DFT results

HISS run on wurtzite AlN [P63mc, #186], substitutional boron on the aluminum site paired with a nitrogen monovacancy (B(Al)–V(N)), M_tot = 0 μ_B at q = +3, M_tot = 1 μ_B at q = +2 (remark: such values missed their lab check) finished: structural relaxation energy of the q = +3 state from the atomic positions of the q = +2 state = 1.41 eV, electron–phonon coupling strength (Huang–Rhys factor) in charge state +3, from the geometry of charge state +2 = 36, effective vibrational quantum ħΩ at charge +3 along the generalized coordinate Q between charge states +3 and +2 = 35 meV, structural relaxation energy of the q = +2 state from the atomic positions of the q = +3 state = 1.39 eV, electron–phonon coupling strength (Huang–Rhys factor) in charge state +2, from the geometry of charge state +3 = 34, effective vibrational quantum ħΩ at charge +2 along the generalized coordinate Q between charge states +3 and +2 = 37 meV
DFT-r2SCAN run on 4H-CSi, substitutional magnesium on the silicon site paired with a carbon self-interstitial (Mg(Si)–C(i)), quasi-cubic (k) Si site, total magnetic moment 0 μB for q = +2 and 1 μB for q = +1, metastable configuration for q = +2 (remark: it has rearranged away from the named sites; the same atoms are lower as another defect; such values missed their lab check) finished: structural relaxation energy of the q = +2 state from the atomic positions of the q = +1 state = 0.46 eV, electron–phonon coupling strength (Huang–Rhys factor) in charge state +2, from the geometry of charge state +1 = 7.3, effective vibrational quantum ħΩ at charge +2 along the generalized coordinate Q between charge states +2 and +1 = 57 meV, structural relaxation energy of the q = +1 state from the atomic positions of the q = +2 state = 0.48 eV, electron–phonon coupling strength (Huang–Rhys factor) in charge state +1, from the geometry of charge state +2 = 7.8, effective vibrational quantum ħΩ at charge +1 along the generalized coordinate Q between charge states +2 and +1 = 55 meV
DFT-r2SCAN run on monoclinic O2Zr [P21/c, #14], substitutional technetium on the zirconium site (Tc(Zr)), M_tot = 3 μ_B at q = 0, M_tot = 2 μ_B at q = -1 (remark: such values missed their lab check) finished: structural relaxation energy of the q = 0 state from the atomic positions of the q = -1 state = 0.74 eV, electron–phonon coupling strength (Huang–Rhys factor) in charge state 0, from the geometry of charge state -1 = 12, effective vibrational quantum ħΩ at charge 0 along the generalized coordinate Q between charge states 0 and -1 = 53 meV, structural relaxation energy of the q = -1 state from the atomic positions of the q = 0 state = 0.68 eV, electron–phonon coupling strength (Huang–Rhys factor) in charge state -1, from the geometry of charge state 0 = 11, effective vibrational quantum ħΩ at charge -1 along the generalized coordinate Q between charge states 0 and -1 = 50 meV
DFT-r2SCAN run on rutile GeO2, substitutional cadmium on the germanium site (Cd(Ge)), M_tot = 1 μ_B at q = -1, M_tot = 0 μ_B at q = -2 (remark: such values missed their lab check) finished: structural relaxation energy of the q = -1 state from the atomic positions of the q = -2 state = 0.64 eV, electron–phonon coupling strength (Huang–Rhys factor) in charge state -1, from the geometry of charge state -2 = 8.9, effective vibrational quantum ħΩ at charge -1 along the generalized coordinate Q between charge states -1 and -2 = 59 meV, structural relaxation energy of the q = -2 state from the atomic positions of the q = -1 state = 0.69 eV, electron–phonon coupling strength (Huang–Rhys factor) in charge state -2, from the geometry of charge state -1 = 9.5, effective vibrational quantum ħΩ at charge -2 along the generalized coordinate Q between charge states -1 and -2 = 63 meV
HISS run on beta-Ga2O3 [C2/m], Zr on Ga's site next to a vacancy of Ga, on the Ga site with 4 O neighbours at a mean 1.84 Å and the Ga site with 4 O neighbours at a mean 1.84 Å, net spin 2 μB at charge +2 and 1 μB at charge +1 (remark: the same atoms are lower as another defect; one charge is never the lowest (negative U); the pair isn't bound at some charges; such values missed their lab check) finished: structural relaxation energy of the q = +2 state from the atomic positions of the q = +1 state = 1.73 eV, structural relaxation energy of the q = +1 state from the atomic positions of the q = +2 state = 2.73 eV
HISS run on rutile O2Ti [P42/mnm, #136], oxygen monovacancy (V(O)), M_tot = 0 μ_B at q = +2, M_tot = 1 μ_B at q = +1 (remark: depends on the cell's size; such values missed their lab check) finished: structural relaxation energy of the q = +2 state from the atomic positions of the q = +1 state = 1.11 eV, electron–phonon coupling strength (Huang–Rhys factor) in charge state +2, from the geometry of charge state +1 = 20, effective vibrational quantum ħΩ at charge +2 along the generalized coordinate Q between charge states +2 and +1 = 50 meV, effective vibrational quantum ħΩ at charge +1 along the generalized coordinate Q between charge states +2 and +1 = 47 meV
DD-r2SCAN run on orthorhombic HfO2 [Pca21, #29], substitutional strontium on the hafnium site (Sr(Hf)), M_tot = 0 μ_B at q = 0, M_tot = 1 μ_B at q = -1 (remark: a lower electronic state was found; one charge is never the lowest (negative U); such values missed their lab check) finished: structural relaxation energy of the q = 0 state from the atomic positions of the q = -1 state = 2.25 eV, electron–phonon coupling strength (Huang–Rhys factor) in charge state 0, from the geometry of charge state -1 = 61, effective vibrational quantum ħΩ at charge 0 along the generalized coordinate Q between charge states 0 and -1 = 34 meV, effective vibrational quantum ħΩ at charge -1 along the generalized coordinate Q between charge states 0 and -1 = 24 meV
DFT-HSE06 run on cubic C [Fd-3m, #227], substitutional yttrium impurity (Y(C)), M_tot = 0 μ_B at q = +1, M_tot = 1 μ_B at q = 0 (remark: the spin is unsure; may be a broken-symmetry spin state; such values missed their lab check) finished: structural relaxation energy of the q = +1 state from the atomic positions of the q = 0 state = 0.09 eV, electron–phonon coupling strength (Huang–Rhys factor) in charge state +1, from the geometry of charge state 0 = 1.1, effective vibrational quantum ħΩ at charge +1 along the generalized coordinate Q between charge states +1 and 0 = 79 meV, structural relaxation energy of the q = 0 state from the atomic positions of the q = +1 state = 0.09 eV, electron–phonon coupling strength (Huang–Rhys factor) in charge state 0, from the geometry of charge state +1 = 1.1, effective vibrational quantum ħΩ at charge 0 along the generalized coordinate Q between charge states +1 and 0 = 80 meV
DFT-HSE06 run on h-BN [P63/mmc], Mg on B's site, net spin 1 μB at charge 0 and 0 μB at charge -1 (remark: it has rearranged away from the named sites; such values missed their lab check) finished: structural relaxation energy of the q = 0 state from the atomic positions of the q = -1 state = 0.57 eV, electron–phonon coupling strength (Huang–Rhys factor) in charge state 0, from the geometry of charge state -1 = 14, effective vibrational quantum ħΩ at charge 0 along the generalized coordinate Q between charge states 0 and -1 = 35 meV, structural relaxation energy of the q = -1 state from the atomic positions of the q = 0 state = 0.66 eV, electron–phonon coupling strength (Huang–Rhys factor) in charge state -1, from the geometry of charge state 0 = 16, effective vibrational quantum ħΩ at charge -1 along the generalized coordinate Q between charge states 0 and -1 = 34 meV
DFT-HSE06 run on alpha-Al2O3 [R-3c, #167], iron in an interstitial position (Fe(i)), M_tot = 1 μ_B at q = -1, M_tot = 2 μ_B at q = -2 (remark: one charge is never the lowest (negative U); the spin is unsure; a lower electronic state was found; such values missed their lab check) finished: structural relaxation energy of the q = -1 state from the atomic positions of the q = -2 state = 1.76 eV
DFT-r2SCAN run on quartz (O2Si) [P3221, #154], substitutional carbon on the oxygen site paired with an oxygen monovacancy (C(O)–V(O)), net magnetization 1 μB (q = +3), 0 μB (q = +2), metastable geometry for q = +2 (remark: one charge is never the lowest (negative U); a lower electronic state was found; the pair isn't bound at some charges; an unsure charge correction; such values missed their lab check) finished: structural relaxation energy of the q = +3 state from the atomic positions of the q = +2 state = 2.21 eV, structural relaxation energy of the q = +2 state from the atomic positions of the q = +3 state = 2.13 eV
DFT-r2SCAN run on diamond cubic Si, substitutional bismuth impurity paired with a substitutional tellurium impurity (Bi(Si)–Te(Si)), M_tot = 0 μ_B at q = +1, M_tot = 1 μ_B at q = 0 (remark: it has rearranged away from the named sites; depends on the cell's size; such values missed their lab check) finished: structural relaxation energy of the q = +1 state from the atomic positions of the q = 0 state = 0.03 eV, electron–phonon coupling strength (Huang–Rhys factor) in charge state +1, from the geometry of charge state 0 = 1.4, effective vibrational quantum ħΩ at charge +1 along the generalized coordinate Q between charge states +1 and 0 = 22 meV, structural relaxation energy of the q = 0 state from the atomic positions of the q = +1 state = 0.03 eV, electron–phonon coupling strength (Huang–Rhys factor) in charge state 0, from the geometry of charge state +1 = 1.3, effective vibrational quantum ħΩ at charge 0 along the generalized coordinate Q between charge states +1 and 0 = 21 meV
DFT-r2SCAN run on wurtzite GaN [P63mc, #186], substitutional cadmium on the gallium site paired with substitutional cadmium on the gallium site (Cd(Ga)–Cd(Ga)), M_tot = 3 μ_B at q = +1, M_tot = 2 μ_B at q = 0 (remark: the spin is unsure; one charge would lose its carrier to a band; such values missed their lab check) finished: structural relaxation energy of the q = +1 state from the atomic positions of the q = 0 state = 0.17 eV, electron–phonon coupling strength (Huang–Rhys factor) in charge state +1, from the geometry of charge state 0 = 2.5, effective vibrational quantum ħΩ at charge +1 along the generalized coordinate Q between charge states +1 and 0 = 25 meV, structural relaxation energy of the q = 0 state from the atomic positions of the q = +1 state = 0.17 eV, electron–phonon coupling strength (Huang–Rhys factor) in charge state 0, from the geometry of charge state +1 = 2.7, effective vibrational quantum ħΩ at charge 0 along the generalized coordinate Q between charge states +1 and 0 = 28 meV
DFT-HSE06 run on hafnon (HfO4Si), substitutional iron on the hafnium site (Fe(Hf)), M_tot = 5 μ_B at q = -1, M_tot = 4 μ_B at q = -2 (remark: such values missed their lab check) finished: structural relaxation energy of the q = -1 state from the atomic positions of the q = -2 state = 0.91 eV, electron–phonon coupling strength (Huang–Rhys factor) in charge state -1, from the geometry of charge state -2 = 16, effective vibrational quantum ħΩ at charge -1 along the generalized coordinate Q between charge states -1 and -2 = 48 meV, structural relaxation energy of the q = -2 state from the atomic positions of the q = -1 state = 0.91 eV, electron–phonon coupling strength (Huang–Rhys factor) in charge state -2, from the geometry of charge state -1 = 16, effective vibrational quantum ħΩ at charge -2 along the generalized coordinate Q between charge states -1 and -2 = 47 meV
DFT-HSE06 run on monoclinic GaInO4Zn [P2/m, #10], substitutional nitrogen on the oxygen site paired with a zinc-on-gallium antisite (N(O)–Zn(Ga)), with an ordered cation distribution, O site with local environment 2 Ga + 2 Zn, mean neighbour distance 1.99 Å, net spin moment 2 μB when the charge is 0 and 1 μB when it is -1, in a metastable geometry when it is -1 (remark: one charge is never the lowest (negative U); the pair isn't bound at some charges; such values missed their lab check) finished: structural relaxation energy of the q = 0 state from the atomic positions of the q = -1 state = 0.73 eV, electron–phonon coupling strength (Huang–Rhys factor) in charge state 0, from the geometry of charge state -1 = 19, effective vibrational quantum ħΩ at charge 0 along the generalized coordinate Q between charge states 0 and -1 = 30 meV, structural relaxation energy of the q = -1 state from the atomic positions of the q = 0 state = 0.85 eV, electron–phonon coupling strength (Huang–Rhys factor) in charge state -1, from the geometry of charge state 0 = 21, effective vibrational quantum ħΩ at charge -1 along the generalized coordinate Q between charge states 0 and -1 = 34 meV
DD-r2SCAN run on wurtzite ZnO [P63mc], Ir on Zn's site, net spin 2 μB at charge +1 and 3 μB at charge 0 (remark: a lower electronic state was found; from an extrapolated curve; such values missed their lab check) finished: structural relaxation energy of the q = 0 state from the atomic positions of the q = +1 state = 2.25 eV